First-principles data

Co-Ni-Cu compound CoNiCu [No. 156], (11-20) slab, d_slab = 3.7 Å; PBE (remark: doubtful: it includes the strain energy of another functional's geometry); surface energy 2.53 J m-2
ordered Ge0.625Si0.375 [No. 156], Li_i×, calculated in a cell of 32 atoms; r2SCAN; theoretical max. energy gap near E_F 0.461 eV; theoretical energy gap between occupied and unoccupied states 0.000 eV
hafnium titanium nitride (Hf2Ti5N7) [No. 12]; GFN1-xTB (tight binding); Voigt–Reuss–Hill shear modulus 111.7 GPa; polycrystalline Young's modulus (Hill) 286.0 GPa; ν (Hill average) 0.281
iron oxide (Fe2O3) [No. 167], (0001) slab, d_slab = 4.4 Å; MACE-MPA-0 (machine-learned potential); surface energy 0.91 J m-2; vs measured: Fe2O3 (haematite, R-3c): mean surface energy 1.357 J/m² (surface free energy in vacuo)
Al3PAs2 [No. 156]; PBE; atomic volume 22.7 Å^3/atom
dhcp Al; PBE+D3; density of states within about 0.2 eV of the Fermi energy 0.399 states/eV per atom; average Fermi velocity 12.99 10⁵ m/s
GaAl2NP2 [No. 119]; PBE; unit-cell edge length a 3.665 Å; lattice parameter c 14.96 Å; density ρ 3.300 g/cm³; mean NN distance 2.177 Å; smallest interatomic separation 2.029 Å
In6AlGaP8 [Pm]; PBEsol; density ρ 4.454 g/cm³; mean NN distance 2.471 Å; unit-cell edge length a 7.066 Å; b-axis length 4.084 Å; lattice parameter c 13.56 Å; β (conventional cell) 100.0 deg
gallium aluminum nitride (Ga2AlN3) [No. 156], C_N (next to 3 Al and 1 Ga), 1/12 substitution; MACE-MPA-0 (machine-learned potential); substitution energy E_sub 3.17 eV
(110) chalcopyrite AgInSe2 surface, d_slab = 8.6 Å; PBE (remark: doubtful: it includes the strain energy of another functional's geometry); surface energy 0.27 J m-2
lanthanum yttrium niobium oxide (LaYNb2O8) [No. 5], La_i×, 24-atom supercell, elemental reference states; PBE; formation energy E_f 3.69 eV
ZrSSe [No. 156], Sb_Se, 1/9 substitution; PBE+D3(BJ); unit-cell edge length a 3.671 Å; lattice parameter c 5.913 Å; mean dopant–neighbour distance over the 3 closest atoms 2.961 Å; per-atom volume change ΔV/V_0 -0.419 %